Computed values

Within r2SCAN+rVV10, a substitutional antimony impurity at the zirconium site in zirconium disulphide [P6₃mc, #186] (1 in 8) (remark: doubtful: the moment doesn't fit the electron count, so bands are partly filled on this k-mesh) is found to have a net magnetic moment of the simulation cell (spin only) of 0.556 μB and a maximum local spin moment of 0.088 μB.
A substitutional manganese impurity at the nickel site in CoFeNiO₄ [Imma, #74] (1 in 4) was studied in HISS, where its net magnetic moment of the simulation cell (spin only) equals 27 μB and its maximum local spin moment equals 4.029 μB.
The neutral silicon vacancy (site 4 of 6) in ordered Sn₀.₁Ge₀.₃Si₀.₆ [Cm, #8] (30-atom cell) was studied in WC (remark: doubtful), where its net magnetic moment of the simulation cell (spin only) equals 0.456 μB and its maximum local spin moment equals 0.030 μB.
A substitutional sulfur impurity at the bromine site in Br₂Se₂Zr [C2/m, #12] (1 in 12) was studied in rVV10 (remark: doubtful: the moment doesn't fit the electron count, so bands are partly filled on this k-mesh), where its net magnetic moment of the simulation cell (spin only) equals 0.889 μB and its maximum local spin moment equals 0.140 μB.
A substitutional lead impurity at the gallium site in F₈Ga₂Ti [C2/m, #12] (1 in 6) was studied in DFT-PBEsol, where its net magnetic moment of the simulation cell (spin only) equals 1 μB and its maximum local spin moment equals 0.399 μB.
Within DFT-HSE06, a substitutional platinum impurity at the copper site in Ag₃Co₂CuSn₂ [R-3m, #166] (1 in 4) (remark: doubtful) is found to have a net magnetic moment of the simulation cell (spin only) of 15.66 μB.
S substituting for N in Lu2C3N6 [R32] (1 in 24) was studied in AM05, where its net magnetic moment of the simulation cell (spin only) equals 1 μB and its maximum local spin moment equals 0.236 μB.
The neutral nickel vacancy (4-fold site) in nickel metasilicate [C2/c, #15] (40-atom cell) was studied in DFT-PBEsol (remark: doubtful: the moment doesn't fit the electron count, so bands are partly filled on this k-mesh), where its net magnetic moment of the simulation cell (spin only) equals 15.18 μB and its maximum local spin moment equals 1.744 μB.
Within DFT-r2SCAN, a substitutional strontium impurity at the rubidium site in CdK₂P₂Rb₂ [R-3m, #166] (1 in 8) (remark: doubtful: the moment doesn't fit the electron count, so bands are partly filled on this k-mesh) is found to have a net magnetic moment of the simulation cell (spin only) of 0.750 μB and a maximum local spin moment of 0.056 μB.
Within DFT-PBEsol, a substitutional tellurium impurity at the silver site in delafossite silver indium oxide (14.3% Te) (remark: doubtful) is found to have a net magnetic moment of the simulation cell (spin only) of 0.307 μB and a maximum local spin moment of 0.047 μB.
Within DFT-r2SCAN, the neutral rubidium vacancy in Cl₆In₂RbSc [R3, #146] (40-atom cell) is found to have a net magnetic moment of the simulation cell (spin only) of 0.998 μB and a maximum local spin moment of 0.404 μB.
A substitutional iridium impurity at the copper site in stannite-type Cu₂HgSiTe₄ (1 in 8) was studied in DFT-HSE06 (remark: doubtful), where its net magnetic moment of the simulation cell (spin only) equals 0.251 μB and its maximum local spin moment equals 0.169 μB.
B substituting for O (site 1 of 2) in CaNi4O8 [R-3m] (1 in 16) was studied in r2SCAN+rVV10, where its net magnetic moment of the simulation cell (spin only) equals 9 μB and its maximum local spin moment equals 1.659 μB.
A substitutional antimony impurity at the tellurium site in a sheet of I₆Li₂Te (1 in 7) was studied in DFT-r2SCAN, where its net magnetic moment of the simulation cell (spin only) equals 1 μB and its maximum local spin moment equals 0.114 μB.
Within DFT-r2SCAN, a neutral sulfur-on-mercury antisite defect in BeCdHgS₃ [P3m1, #156] (24-atom cell) is found to have a net magnetic moment of the simulation cell (spin only) of 1.998 μB and a maximum local spin moment of 0.634 μB.
B substituting for O in cubic BaFeO3 [Pm-3m] (1 in 24) was studied in WC (remark: doubtful: the result may owe much to the strain of another method's geometry), where its net magnetic moment of the simulation cell (spin only) equals 33.53 μB and its maximum local spin moment equals 3.765 μB.